Compound; System; Theory; Remark; Result
polar orthorhombic Hf0.25Zr0.75O2 (space group 29) with cation-site Sc at 12.5% and compensating O vacancies on 3.12% of the O sublattice; stress-free, one quasi-random Zr21Hf7Sc4O62 cell, single domain, axis 1 the long one and 3 along the polarization as counted from fluorite; r²SCAN; not checked against measurements; "piezoelectric modulus d31 1.9 pm/V; piezoelectric modulus d32 -4.8 pm/V; piezoelectric modulus d15 0.2 pm/V; piezoelectric modulus d24 11.3 pm/V"
CH4 on the bare copper (110) surface; coverage 0.93 per nm², intact; r²SCAN+rVV10; -; "deformation energy of the surface 0.01 eV; adsorbate distortion energy 0.01 eV; adsorbate-surface interaction energy E_int at the adsorbed geometry -0.21 eV; ΔEc,nl on adsorption (nonlocal dispersion term) -0.12 eV; adsorption-induced change in zero-point energy 0.00 eV; largest harmonic wavenumber of the adsorbed species 3146 cm-1"